Mg4Cd4S4TeSe3 (Imm2) by r²SCAN+rVV10 → mean electron effective mass 0.20 electron masses
CaCo$_2$S$_4$ (Fd$\bar{3}$m, no. 227) by PBEsol → mean electron effective mass 0.58 electron masses
ordered Cd$_{0.5}$Mg$_{0.5}$Se$_{0.375}$Te$_{0.625}$ (Pm, no. 6) by GLLB-SC → mean electron effective mass 0.18 electron masses
ordered In$_{0.5}$Ga$_{0.5}$Se$_{0.5}$Te$_{0.5}$ (Cm, no. 8), isolated sheet, 2 layers by PBE+D3(BJ) → mean electron effective mass 0.17 electron masses
bulk Janus 3R-MoSSe, isolated sheet, 1 layer by optB86b-vdW (remark: doubtful) → mean electron effective mass 0.55 electron masses
AlInO$_3$ (R3c, no. 161) by LDA → mean electron effective mass 0.31 electron masses
BiSbI$_6$ (R3, no. 146), isolated sheet, 2 layers by revPBE+D3 → mean electron effective mass 0.40 electron masses
ordered GeS$_{0.5}$Te$_{0.375}$Se$_{0.125}$ (Cm, no. 8) by rev-vdW-DF2 (remark: doubtful) → mean electron effective mass 0.22 electron masses